First-principles data

compound, symmetry, method, result
Sn2Te5, C2/m, PET-MAD-S 1.6 (machine-learned potential), shear modulus (VRH average) 10.39 GPa; isotropic Young's modulus in the Voigt–Reuss–Hill (VRH) scheme 25.21 GPa; Poisson's ratio (Hill) 0.213; longitudinal wave speed cL in a polycrystal 2.239 km s⁻¹; S-wave velocity of the polycrystalline material 1.352 km s⁻¹; Debye temperature from elastic constants 134.1 K
Pb3Zn2Te5, "C2/m, no. 12", PET-OMAD-S (machine-learned potential), shear modulus (VRH average) 12.47 GPa; isotropic Young's modulus in the Voigt–Reuss–Hill (VRH) scheme 33.93 GPa; Poisson's ratio (Hill) 0.361; longitudinal wave speed cL in a polycrystal 2.673 km s⁻¹; S-wave velocity of the polycrystalline material 1.248 km s⁻¹; Debye temperature from elastic constants 136.4 K
Al2B4As5P, Cm, PET-OMat-S (machine-learned potential), shear modulus (VRH average) 65.18 GPa; isotropic Young's modulus in the Voigt–Reuss–Hill (VRH) scheme 159.4 GPa; Γ-point frequency of the computational cell's topmost phonon branch 698.7 cm^-1; formation energy referenced to the P3m1 phases of AlB2As3 and AlB2P3 12.80 meV atom⁻¹; Poisson's ratio (Hill) 0.223; Vickers hardness HV from an empirical formula 9.842 GPa
CrFeCoSn, "F-43m, no. 216", PET-OMat-S (machine-learned potential), shear modulus (VRH average) 56.92 GPa; isotropic Young's modulus in the Voigt–Reuss–Hill (VRH) scheme 148.6 GPa; elastic stiffness constant C11 158.1 GPa; elastic stiffness constant C12 111.3 GPa; elastic stiffness constant C44 101.6 GPa; Poisson's ratio (Hill) 0.305
BaSr3Ca4Sn4, "Pm, no. 6", PET-MAD-S 1.6 (machine-learned potential), shear modulus (VRH average) 18.51 GPa; isotropic Young's modulus in the Voigt–Reuss–Hill (VRH) scheme 46.15 GPa; Γ-point frequency of the computational cell's topmost phonon branch 185.8 cm^-1; formation energy referenced to the Pnma phases of BaCaSn and SrCaSn 2.573 meV atom⁻¹; Poisson's ratio (Hill) 0.246; longitudinal wave speed cL in a polycrystal 3.708 km s⁻¹
Ba2HFCl2, P-4m2, DFT-PBEsol, shear modulus (VRH average) 20.31 GPa; isotropic Young's modulus in the Voigt–Reuss–Hill (VRH) scheme 52.76 GPa; elastic stiffness constant C11 74.70 GPa; elastic stiffness constant C12 24.81 GPa; elastic stiffness constant C13 33.81 GPa
Ga5N4P, "R3m, no. 160", PET-MAD-S 1.6 (machine-learned potential), shear modulus (VRH average) 79.89 GPa; isotropic Young's modulus in the Voigt–Reuss–Hill (VRH) scheme 204.2 GPa; elastic stiffness constant C11 265.3 GPa; elastic stiffness constant C12 97.09 GPa; elastic stiffness constant C13 81.59 GPa; elastic stiffness constant C33 331.5 GPa
In3AlSbAs3, "Pm, no. 6", MACE-MPA-0 (machine-learned potential), shear modulus (VRH average) 21.33 GPa; isotropic Young's modulus in the Voigt–Reuss–Hill (VRH) scheme 56.19 GPa; Γ-point frequency of the computational cell's topmost phonon branch 326.0 cm^-1; formation energy referenced to the Pmm2 phases of In3AlAs4 and In3AlSb4 14.28 meV atom⁻¹; Poisson's ratio (Hill) 0.317; Vickers hardness HV from an empirical formula 3.221 GPa
magnesium azide, "Fddd, no. 70", DFT-PBEsol, shear modulus (VRH average) 5.34 GPa; isotropic Young's modulus in the Voigt–Reuss–Hill (VRH) scheme 13.30 GPa; Poisson's ratio (Hill) 0.246; longitudinal wave speed cL in a polycrystal 3.359 km s⁻¹; S-wave velocity of the polycrystalline material 1.950 km s⁻¹
Co3Pt6Ni2Pd, "P-1, no. 2", MACE-MPA-0 (machine-learned potential), shear modulus (VRH average) 89.77 GPa; isotropic Young's modulus in the Voigt–Reuss–Hill (VRH) scheme 237.9 GPa; Γ-point frequency of the computational cell's topmost phonon branch 227.0 cm^-1; Poisson's ratio (Hill) 0.325; longitudinal wave speed cL in a polycrystal 4.725 km s⁻¹; S-wave velocity of the polycrystalline material 2.407 km s⁻¹
lithium indium oxide, "P3m1, no. 156", PET-OMAD-S (machine-learned potential), shear modulus (VRH average) 39.39 GPa; isotropic Young's modulus in the Voigt–Reuss–Hill (VRH) scheme 104.7 GPa; elastic stiffness constant C11 210.0 GPa; elastic stiffness constant C12 82.41 GPa; elastic stiffness constant C13 46.61 GPa; elastic stiffness constant C33 162.1 GPa
Rb2IBrF2, Cmcm, N12, shear modulus (VRH average) 6.14 GPa; isotropic Young's modulus in the Voigt–Reuss–Hill (VRH) scheme 16.39 GPa; Γ-point frequency of the computational cell's topmost phonon branch 269.1 cm^-1; Poisson's ratio (Hill) 0.334; longitudinal wave speed cL in a polycrystal 2.483 km s⁻¹; S-wave velocity of the polycrystalline material 1.241 km s⁻¹
CsPbTlCl6, "P312, no. 149", DFT-PBEsol, shear modulus (VRH average) 3.55 GPa; isotropic Young's modulus in the Voigt–Reuss–Hill (VRH) scheme 9.70 GPa; elastic stiffness constant C11 21.94 GPa; elastic stiffness constant C12 15.65 GPa; elastic stiffness constant C13 8.96 GPa
ZrPbO4, "I-4m2, no. 119", SevenNet-l3i5 (machine-learned potential), shear modulus (VRH average) 26.24 GPa; isotropic Young's modulus in the Voigt–Reuss–Hill (VRH) scheme 74.02 GPa; elastic stiffness constant C11 224.1 GPa; elastic stiffness constant C12 90.27 GPa; elastic stiffness constant C13 113.6 GPa; elastic stiffness constant C33 165.9 GPa
Li3MgSc4Pt4, "P-1, no. 2", PET-MAD-S 1.6 (machine-learned potential), shear modulus (VRH average) 35.27 GPa; isotropic Young's modulus in the Voigt–Reuss–Hill (VRH) scheme 93.41 GPa; Γ-point frequency of the computational cell's topmost phonon branch 483.9 cm^-1; formation energy referenced to the Cmcm phases of MgScPt and LiScPt -5.290 meV atom⁻¹; Poisson's ratio (Hill) 0.324; longitudinal wave speed cL in a polycrystal 4.120 km s⁻¹
chalcopyrite BeSiAs2, -, DFT-r2SCAN, shear modulus (VRH average) 63.74 GPa; isotropic Young's modulus in the Voigt–Reuss–Hill (VRH) scheme 152.7 GPa; elastic stiffness constant C11 146.8 GPa; elastic stiffness constant C12 52.09 GPa; elastic stiffness constant C13 52.67 GPa; elastic stiffness constant C33 149.4 GPa